Simulation summary

When an Os interstitial defect (Os_i) in N1 V2 (space group P-31m) is calculated with RPBE on r2SCAN geometries (remark: not checked against measurements), the solution energy of Os relative to bulk Os is 5.20 eV.
We ran RPBE on rescaled r2SCAN geometries on interstitial Cl in CoSi (space group P213) (most stable site, Cl next to 2 Co and 2 Si, host Si displaced off the lattice sites, Cl taken from Cl2 gas) (remark: not checked against measurements; the small cell strains the interstitial, raising its energy) and found that its heat of solution without zero-point correction is 8.40 eV and its impurity solution energy after r2SCAN zero-point correction is 8.46 eV.
We ran PBEsol on r2SCAN geometries on a Mo substitutional on Al (Mo_Al) in Al1 Ir1 (space group Pm-3m) (remark: not checked against measurements) and found that its solution energy of Mo relative to bulk Mo and bulk Al is 3.71 eV.
We ran RPBE on r2SCAN geometries on an Ir interstitial defect (Ir_i) in N1 W1 (space group Pm-3m) (remark: not checked against measurements; it pushes an atom of W off its site) and found that its solution energy of Ir relative to bulk Ir is 3.04 eV.
We ran r2SCAN+rVV10 on r2SCAN geometries on interstitial In in densified vitreous SiO2 (charge q = +1, EF − E_VBM = Eg/2, mean of the per-cell minimum-energy sites) (remark: not checked against measurements; the glass is a bond-switching model) and found that its solution energy relative to bulk In is 0.34 eV and its solution energy relative to an isolated In atom is -2.30 eV.
When interstitial Sb in Mo3Si (space group Pm-3n) is calculated with RPBE on r2SCAN geometries (remark: not checked against measurements; it pushes an atom of Si off its site), the solution energy of Sb relative to bulk Sb is 7.30 eV.
When an Re atom inserted into amorphous Ru50Ti50 (starting positions at the largest voids, after relaxation, mean over sites) is calculated with PBEsol on r2SCAN geometries (remark: not checked against measurements; a learned potential made the glass), the solution energy relative to bulk Re is 0.84 eV.
We ran optB86b-vdW on r2SCAN geometries on interstitial Ge in WSi2 (space group I4/mmm) (remark: not checked against measurements; may not be converged with the cell's size; it pushes an atom of Si off its site) and found that its solution energy of Ge relative to bulk Ge is 6.58 eV.
When S at a vacancy trap on the Si sublattice of Si2 Ta1 (space group P6222) (S coordination: 5 Ta + 7 Si, vacancy E_f included, S ref.: H2S with H2 evolved, Si ref.: pure element) is calculated with r²SCAN (remark: not checked against measurements), the heat of solution without zero-point correction is 1.20 eV and the dissolution energy including zero-point vibrational energy is 1.12 eV.
We ran optB86b-vdW on r2SCAN geometries on Ta on Rh's site in RhAl (space group Pm-3m) (rich limits set by the pure elements or spontaneous vacancies, ignoring other compounds) (remark: not checked against measurements) and found that its solution energy of Ta under Rh-rich conditions, relative to bulk Ta is 3.18 eV and its solution energy of Ta under Al-rich conditions, relative to bulk Ta is 1.45 eV.
We ran PBEsol on rescaled r2SCAN geometries on interstitial Ar in Ir (space group Fm-3m) (most stable site, Ar next to 4 Ir, Ar taken from Ar gas) (remark: not checked against measurements; the small cell strains the interstitial, raising its energy) and found that its heat of solution without zero-point correction is 15.50 eV and its impurity solution energy after r2SCAN zero-point correction is 15.58 eV.
We ran PBEsol on rescaled r2SCAN geometries on I at a vacancy trap on the Ti sublattice of Si2 Ti1 (space group Cmcm) (I surrounded by 10 Si and 3 Ti, one Si transferred from the Si to the Ti sublattice, including the cost of creating the vacancy, I from HI decomposition with H2 evolution, removed Ti relative to the pure element) (remark: not checked against measurements) and found that its heat of solution without zero-point correction is 7.63 eV and its impurity solution energy after r2SCAN zero-point correction is 7.65 eV.
We ran RPBE on r2SCAN geometries on Fe on W's site in WC (space group P-6m2) (rich limits set by the pure elements or spontaneous vacancies, ignoring other compounds) (remark: not checked against measurements) and found that its solution energy of Fe under W-rich conditions, relative to bulk Fe is 1.96 eV and its solution energy of Fe under C-rich conditions, relative to bulk Fe is 1.55 eV.
When an Ir interstitial defect (Ir_i) in B2 Ti1 (space group P6/mmm) is calculated with PBEsol on r2SCAN geometries (remark: not checked against measurements; may not be converged with the cell's size; it pushes an atom of B off its site), the solution energy of Ir relative to bulk Ir is 10.15 eV.
We ran RPBE on r2SCAN geometries on a Mn substitutional on vanadium (Mn_V) in N1 V1 (space group P-6m2) (remark: not checked against measurements) and found that its solution energy of Mn relative to bulk Mn and bulk V is 1.97 eV.
When a Hf substitutional on Mo (Hf_Mo) in C1 Mo2 (space group Pbcn) (Δμi ≤ 0 and vacancy E_f ≥ 0 as the only bounds on the rich limits, no limits from other compounds) is calculated with optB86b-vdW on r2SCAN geometries (remark: not checked against measurements), the solution energy of Hf under Mo-rich conditions, relative to bulk Hf is -1.00 eV and the solution energy of Hf under C-rich conditions, relative to bulk Hf is -1.28 eV.
When an Sb atom inserted into amorphous W50Si20N30 (starting positions at the largest voids, after relaxation, mean over sites) is calculated with r²SCAN (remark: not checked against measurements; a learned potential made the glass; an estimate, as the glass settled further at some sites), the solution energy relative to bulk Sb is 1.39 eV.
We ran r²SCAN on an Li atom inserted into amorphous Ti37Al27C36 (starting positions at the largest voids, after relaxation, mean over sites) (remark: not checked against measurements; a learned potential made the glass; an estimate, as the glass settled further at some sites) and found that its solution energy relative to bulk Li is 0.24 eV.
We ran PBEsol on r2SCAN geometries on an Ga atom inserted into amorphous Ni50Zr50 (starting positions at the largest voids, after relaxation, mean over sites) (remark: not checked against measurements; a learned potential made the glass) and found that its solution energy relative to bulk Ga is -0.70 eV and its E_sol(TS) of the lowest-barrier hop, ref. bulk Ga is 0.08 eV.
When N at a vacancy trap on the C sublattice of Al1 C1 Ta2 (space group P63/mmc) (N coordinated by 6 Ta, vacancy formation energy included, N from NH3 releasing H2, removed C referenced to elemental C) is calculated with r²SCAN (remark: not checked against measurements), the heat of solution without zero-point correction is 0.61 eV and the dissolution energy including zero-point vibrational energy is 0.19 eV.
We ran r²SCAN on an Ir atom inserted into amorphous WO3 (charge q = +2, EF − E_VBM = Eg/2, mean of the per-cell minimum-energy sites) (remark: not checked against measurements; a learned potential made the glass; the glass settled further in some cells; charge or spin leaves the guest in some cells) and found that its solution energy relative to bulk Ir is -0.29 eV and its solution energy relative to an isolated Ir atom is -7.39 eV.
We ran r2SCAN+rVV10 on r2SCAN geometries on an Ir atom inserted into amorphous GeSe2 (charge q = +2, EF − E_VBM = Eg/2, mean of the per-cell minimum-energy sites) (remark: not checked against measurements; a learned potential made the glass; the guest binds to a flaw of the glass in some cells) and found that its solution energy relative to bulk Ir is 0.75 eV and its solution energy relative to an isolated Ir atom is -6.83 eV.
When a Cd substitutional on Si (Cd_Si) in Ni1 Si2 (space group Fm-3m) (Δμi ≤ 0 and vacancy E_f ≥ 0 as the only bounds on the rich limits, no limits from other compounds) is calculated with PBEsol on r2SCAN geometries (remark: not checked against measurements), the solution energy of Cd under Ni-rich conditions, relative to bulk Cd is 0.09 eV and the solution energy of Cd under Si-rich conditions, relative to bulk Cd is 0.77 eV.
We ran r2SCAN+rVV10 on r2SCAN geometries on an Zn atom inserted into amorphous SrTiO3 (charge q = +2, EF − E_VBM = Eg/2, mean of the per-cell minimum-energy sites) (remark: not checked against measurements; a learned potential made the glass) and found that its solution energy relative to bulk Zn is -1.02 eV and its solution energy relative to an isolated Zn atom is -2.70 eV.
When an added V atom in a-Si3N4 (charge q = +1, EF − E_VBM = Eg/2, mean of the per-cell minimum-energy sites) is calculated with HSE06 on r2SCAN geometries (remark: not checked against measurements; a learned potential made the glass; the guest binds to a flaw of the glass in some cells), the solution energy relative to an isolated V atom is -3.63 eV.
We ran r²SCAN on Cl trapped at a vacancy of C in HfC (space group Fm-3m) (Cl next to 6 Hf, including the vacancy's formation, Cl taken from Cl2 gas, removed C referred to the pure element) (remark: not checked against measurements) and found that its heat of solution without zero-point correction is 0.32 eV and its dissolution energy including zero-point vibrational energy is 0.37 eV.
When a Ni substitutional on Ti (Ni_Ti) in Si1 Ti1 (space group Pnma) is calculated with PBEsol on r2SCAN geometries (remark: not checked against measurements), the solution energy of Ni relative to bulk Ni and bulk Ti is 2.29 eV.
We ran PBEsol on r2SCAN geometries on a substitutional Re dopant (Re_Zr) in Zr (space group P63/mmc) (remark: not checked against measurements) and found that its solution energy of Re relative to bulk Re is 0.86 eV.
We ran PBEsol on r2SCAN geometries on an Os substitutional on Si (Os_Si) in Ni3 Si1 (space group Pm-3m) (remark: not checked against measurements) and found that its solution energy of Os relative to bulk Os and bulk Si is 3.38 eV.
We ran PBEsol on r2SCAN geometries on an Au substitutional on Os (Au_Os) in Al1 Os1 (space group Pm-3m) (Δμi ≤ 0 and vacancy E_f ≥ 0 as the only bounds on the rich limits, no limits from other compounds) (remark: not checked against measurements) and found that its solution energy of Au under Os-rich conditions, relative to bulk Au is -0.38 eV and its solution energy of Au under Al-rich conditions, relative to bulk Au is -1.08 eV.
When a Zn substitutional on C (Zn_C) in C2 Si1 Ti3 (space group P63/mmc) is calculated with RPBE on r2SCAN geometries (remark: not checked against measurements), the defect formation energy of dissolved Zn, carbon chemical potential from diamond, Zn from its bulk is 4.80 eV.
We ran RPBE on rescaled r2SCAN geometries on a B interstitial defect (B_i) in Al2 Au1 (space group Fm-3m) (most stable site, B taken from α-rhombohedral B) (remark: not checked against measurements; the lowest interstitial has a host atom off its site, which may take a high barrier to reach) and found that its heat of solution without zero-point correction is 2.77 eV.